Q: What does r2SCAN give for Er2O2Se [P-3m1]?
A: The square root of the per-axis mean-square displacement (MSD) of Er at 0 K is 0.029 Å, the square root of the per-axis mean-square displacement (MSD) of O at 0 K is 0.053 Å and the square root of the per-axis mean-square displacement (MSD) of Se at 0 K is 0.038 Å.